Computed values

compound  symmetry  system  functional  remark  result
KCsO8Cl2  R-3m  -  r2SCAN  -  atomic volume 16.9 Å³ per atom
MgHf2C  R-3m  (11-20) surface, 6.5 Å film  r2SCAN  -  electron work function 3.31 eV
Al5Ir2NiCo2  Cm  -  r2SCAN  -  atomic volume 12.5 Å³ per atom
Mg3Zr4  I4/mmm  (001) surface, 16.9 Å film  HSE06  -  electron work function 3.22 eV
TiNbSi4  F222  (110) surface, 6.2 Å film  r2SCAN  -  density of states within about 0.2 eV of the Fermi energy 0.573 states/eV per atom
Ca2MgO3  P-3m1  -  rev-vdW-DF2  doubtful: it includes the strain energy of another functional's geometry  formation energy from the elements -3.08 eV/atom
Hf2Nb3C2N3  C2/m  (100) surface, 13.8 Å film  r2SCAN  -  calculated energy band gap 0.00 eV
Ba2P7I  P21/m  neutral P vacancy (site 5 of 5), 40-atom cell  r2SCAN  -  net spin magnetic moment per cell 1 Bohr magnetons; maximum spin magnetic moment on a single atom 0.330 Bohr magnetons
Ni2Cu2RhTa  Imm2  -  MACE-MPA-0 (machine-learned potential)  -  atomic volume 12.6 Å³ per atom
Mo3Ta4  C2/m  (001) surface plane, 14.1 Å film  r2SCAN  -  surface energy γ 3.29 J/m²
TaMg2N3  C2/m  -  optPBE-vdW  -  hole eff. mass (directional harmonic avg.) 0.515 mₑ; GH 137.4 GPa; Hill Young's modulus EH 331.4 GPa; Poisson's ratio (Hill) 0.206; longitudinal sound velocity vl (polycrystalline) 7.234 km s⁻¹
Bi3GaAl2Cs3H3  R3  -  PBEsol  -  hole eff. mass (directional harmonic avg.) 0.061 mₑ; GH 14.17 GPa; Hill Young's modulus EH 35.48 GPa; highest phonon frequency at q = 0 for the cell used in the calculation 1577 1/cm; ΔE_mix vs. P3m1 CsGaBiH and P3m1 CsAlBiH 1.799 meV/atom; Poisson's ratio (Hill) 0.252
ZnZrSc4  P4/mmm  (110) surface plane, 4.5 Å film  r2SCAN  -  surface energy γ 1.21 J/m²
Ti5Si3  P63/mcm  Na substituting for Si, 1 in 12  r2SCAN+D3(BJ)-ATM  -  substitution energy 5.85 eV
Cs4Au2Cu2TeSe2S  P1  -  r2SCAN  doubtful  hole eff. mass (directional harmonic avg.) 0.502 mₑ
MgV2O4  I41/amd  In substituting for Mg, 1 in 4  PBEsol  not the ground state  substitution energy 4.03 eV